With r²SCAN+rVV10, we obtain for Cs3Tl3CaCl8 (space group R-3m, no. 166) a calculated band gap Eg of 4.08 eV.

Calculations on FrBa2Zn2F9 (space group R3m, no. 160) with HSE06 yield a calculated band gap Eg of 7.17 eV.